At the r2SCAN meta-GGA level, a Ga vacancy containing 3 extra H near the interface of an amorphous SiO$_{2}$ film on amorphous InGaZnO$_{4}$ (2.6 Å into the a-InGaZnO$_{4}$ from interface 1) (remark: one site in one model; the defect moves or rebonds away from this site; includes a wider rearrangement of the stack; not checked against measurements) shows a binding energy (positive if bound) relative to 3 separate atoms of interstitial H 6.0 Å into the amorphous InGaZnO4 (Fermi level at the VBM of amorphous InGaZnO4) of -0.12 eV.